Simulation summary

crystal; functional; remark; Co-C distance to the leaving ligand in the reactant [Å]; total Wiberg-Mayer bond order to the leaving ligand; relaxed force constant of the bond that breaks [N/m]; Bader charge on the leaving ligand in the reactant [e]; electronic dissociation energy to unrelaxed fragments [kJ/mol]
gas-phase reaction CoCl(CO)4 → CoCl(CO)3 + CO; PBE0-D3(BJ); a ground state's spin is unsure; 1.817; 0.60; 190; -0.06; 151
gas-phase reaction CoCp(CO)(SMe2) → CoCp(SMe2) + CO; PBE0-D3(BJ); a ground state's spin is unsure; 1.703; 1.12; 374; -0.30; 161